Within r²SCAN, ordered W0.5Mo0.5O3 (Amm2) is found to have an incompressibility of 130 GPa.
Within r2SCAN+rVV10, CaCdW2O8 (I-4) is found to have an incompressibility of 100 GPa.
Nd2BC (C2/m) was studied in r2SCAN+D4, where its incompressibility equals 51 GPa.
Ba15VP48 (P1) was studied in r2SCAN+rVV10, where its incompressibility equals 45 GPa.
La3Ga5SiO14 (P3) was studied in r²SCAN, where its incompressibility equals 96 GPa.
Within r²SCAN, U3Fe2Si7 (Cmmm) is found to have an incompressibility of 128 GPa.
Sn3O4 (P21/c) was studied in r2SCAN+rVV10, where its incompressibility equals 42 GPa.
h-Fe3O4 (Cmcm) was studied in r2SCAN+U, where its incompressibility equals 197 GPa. Experimentally, Fe3O4 (spinel, Fd-3m) has a bulk modulus of 187 GPa.
CaCuP (P63/mmc) was studied in r²SCAN, where its incompressibility equals 80 GPa.
Bi2O2(SO4) (C2/c) was studied in r²SCAN, where its incompressibility equals 92 GPa.
HfIrGa (Pnma) was studied in r²SCAN, where its incompressibility equals 176 GPa.
Within r²SCAN, Sr2MgN2 (I4/mmm) is found to have an incompressibility of 66 GPa.
Within r²SCAN, KCaP (P4/nmm) is found to have an incompressibility of 26 GPa.
Within r²SCAN, HfWSi (Pnma) is found to have an incompressibility of 210 GPa.
Li3MgAl2 (P21/m) was studied in r2SCAN+rVV10, where its incompressibility equals 36 GPa.
cubic double perovskite Sr2AlTaO6 was studied in r²SCAN, where its incompressibility equals 188 GPa.